{"formula": "Ru2Y3Ge3", "sg": "Cmcm", "case": "wavelength: 633, thickness: 10", "xc": "DFT-r2SCAN", "C*": 1, "planar-surface α_s [%]": 51, "daylight transmittance at a film thickness of 10 nm [%]": 32, "bandwidth of hyperbolic dispersion [eV]": 0.00, "variation of reflectance R with polarisation at 633 nm [points]": 11}
{"formula": "AgSiP", "sg": "R3m", "xc": "r²SCAN+rVV10", "magnetic moment per atom [μ_B/atom]": 0.00}
{"formula": "Bi3TeCl7", "sg": "P3m1", "xc": "HSE06+D3", "mean atomic volume [Å^3/atom]": 31.4}
{"formula": "AlGa", "sg": "Cmc2_1", "xc": "DFT-r2SCAN", "mean atomic volume [Å^3/atom]": 19.4}